Simulation summary

formula, system, theory, remark, adsorption energy (negative if bound) [eV]
NMe3 adsorbed on bare Mo(110), associative (non-dissociative) adsorption at 0.89 nm⁻², r2SCAN+rVV10, this method missed its lab check, -1.35